First-principles data

* initially bare Cu(111), then modified (added F: 6.1 per nm²), recoil ejection of CuF from the surface, kick along the outward normal to the group CuF as a whole with ligands that it shared with its neighbours, which has 9 Cu-Cu and 2 F-Cu bonds to the surface and whose Cu lies 1.44 Å below the highest atom, 0.66 nm² cell at 0 K: r²SCAN mean length of its Cu–Cu bonds with the surface prior to the kick 2.52 Å, mean fluorine-copper bond length to the surface before the kick 2.07 Å, Cu-F bond length within the group before the kick 2.07 Å, initial net Bader charge of the group -0.49 e, net Bader charge of the kicked copper atom prior to recoil 0.20 e, mean Bader charge on the bonded Cu neighbors before the kick 0.14 e